Computed values

With PBEsol, we obtain for Ba2ZnAl2 intermetallic (Immm) a volume of 30.4 Å³/atom.